Simulation summary

a free-standing (-101) film of 8 cation layers cut from monoclinic (P21/c) HfO2, with 1 HF taken up on each face per 35 Å² cell by r²SCAN+rVV10 (remark: not checked against measurements; sensitive to the arrangement of H; the k-mesh can miss a band edge) → ionisation energy (mean of both faces) 7.69 eV, electron affinity (mean of both faces) 2.99 eV, calculated band gap (counting any surface states) 4.7 eV
substrate-free ZrO2 film with a thickness of 6 cation layers, cut parallel to the (010) plane of the polar Pca21 crystal, polar axis ∥ c, biaxial strain ε = -3%, uncapped by r²SCAN+rVV10 (remark: the same calculation in HSE06 missed its lab check; the k-mesh can miss a band edge) → ionisation energy (from the bulk band edge, face with the higher vacuum level) 7.99 eV, ionisation energy (from the bulk band edge, face with the lower vacuum level) 7.96 eV
a free-standing (100) film of 6 cation layers cut from polar orthorhombic (Pca21) Hf0.5Zr0.5O2, polar axis c, Hf and Zr in alternate planes, with 1 NH3 taken up on each face per 26 Å² cell by one-shot HSE06 on r²SCAN+rVV10 orbitals and geometries (remark: this method missed its lab check; sensitive to the arrangement of H; the k-mesh can miss a band edge) → ionisation energy (from the bulk band edge, polarization's positive face) 7.33 eV, ionisation energy (from the bulk band edge, polarization's negative face) 7.57 eV
free-standing brookite TiO2(100) slab with 6 cation layers, indexing cell: 9.2 × 5.4 × 5.1 Å, surface substitution: O → 2 Cl, count on each face: 1 per 28 Å² cell by one-shot HSE06 on r²SCAN+rVV10 orbitals and geometries (remark: this method missed its lab check; the k-mesh can miss a band edge) → ionisation energy (from the bulk band edge, mean of both faces) 9.30 eV
substrate-free HfO2 film with a thickness of 6 cation layers, cut parallel to the (001) plane of the polar Pca21 crystal, polar axis c, 1×2 cell, with 2 × (OH⁻ added on the positive face and H⁺ added on the negative face), doped with 1 Y for Hf and 1 interstitial H per 52 Å² cell, dopants in the middle layers by one-shot HSE06 on r²SCAN+rVV10 orbitals and geometries (remark: not checked against measurements; includes a lasting rearrangement of the host; sensitive to the arrangement of H; the k-mesh can miss a band edge) → ionisation energy (polarization's positive face) 7.40 eV, ionisation energy (polarization's negative face) 6.53 eV, electron affinity (polarization's positive face) 2.16 eV, electron affinity (polarization's negative face) 1.30 eV, calculated band gap (counting any surface states) 5.2 eV
freestanding (101)-oriented rutile SnO2 (P42/mnm) film 6 cation layers thick, 1 O adsorbed as peroxide per 27 Å² cell on each surface by r²SCAN+rVV10 (remark: the same calculation in HSE06 missed its lab check; the k-mesh can miss a band edge) → ionisation energy (from the bulk band edge, mean of both faces) 8.65 eV